Simulation summary

Crystal  Space group  Theory  Computed energy gap [eV]
SnP$_2$O$_6$F$_2$  P$\bar{3}$, No. 147  GW (G0W0 from r2SCAN)  8.40